PET-OMat-S (machine-learned potential) run on V2Pd (space group Fmmm) finished: shear modulus (Hill average) = 54.96 GPa, Young's modulus (Hill average) = 149.8 GPa, energy relative to the P4/nmm structure = 22.70 meV/atom, Poisson's ratio (Hill average) = 0.363, longitudinal speed of sound in a polycrystal = 5.576 km/s, transverse speed of sound in a polycrystal = 2.584 km/s
vdW-DF run on Na2Mg2SbBi (space group P4mm) finished: calculated smallest direct gap = 0.650 eV
r2SCAN run on LaSc2Al3N6 (space group P3m1) finished: density = 5.073 g/cm³, mean distance to the nearest neighbour = 2.168 Å, lattice constant a = 3.097 Å, lattice constant c = 15.52 Å, mean distance from the La site to its 6 nearest neighbours = 2.494 Å
PBEsol run on W2TiSi2C5 (space group R3m), +3% strain along [0001], no Poisson relaxation (remark: without LO-TO splitting) finished: highest zone-center phonon = 756 cm⁻¹
PBEsol run on RuCuGa2 (space group P4/mmm) finished: formation energy = -0.21 eV per atom
PET-OMat-S (machine-learned potential) run on La2Ni2GeSi (space group P-6m2) finished: volume = 20.9 Å³ per atom
MACE-MPA-0 (machine-learned potential) run on Li5NBr2 (space group Immm) finished: volume = 17.3 Å³ per atom
DD-r2SCANH run on MgHfO3 (space group R-3) finished: calculated band gap = 8.09 eV
PBEsol run on BaSrPt2Ge6 (space group Amm2), -1% uniaxial strain along [001] finished: lowest optical phonon at the zone centre (negative if imaginary) = 82.28 cm⁻¹
PET-MAD-S 1.6 (machine-learned potential) run on Sr2CdO3 (space group P-3m1) finished: volume = 15.6 Å³ per atom
vdW-DF3-opt2 run on HgAlSBr (space group P3m1), at the lattice parameters of HgAlSCl finished: lowest optical phonon at the zone centre (negative if imaginary) = 24.16 cm⁻¹
LDA run on Rh2ZnAl (space group P4/mmm) finished: formation energy = -0.81 eV per atom
r2SCAN run on SrCaNI (space group P-3m1), (0001) in-plane biaxial strain of -1.5%, no out-of-plane cell relaxation finished: energy relative to the unstrained cell = 4.862 meV/atom, mean in-plane stress, positive in tension = -2.160 GPa
r2SCAN+SOC run on VPd (space group P4/mmm) finished: volume = 13.9 Å³ per atom
LDA run on Nb2MoAlC2 (space group P63mc) finished: density of states within about 0.4 eV of the Fermi level = 0.392 states/eV per atom
HSE03 run on Ni2AgZn (space group P4/mmm) finished: density of states within about 0.2 eV of the Fermi level = 0.219 states/eV per atom, mean Fermi velocity = 7.382 10⁵ m/s, shear modulus (Hill average) = 51.61 GPa, Young's modulus (Hill average) = 137.6 GPa, elastic constant C11 = 174.1 GPa, elastic constant C12 = 111.9 GPa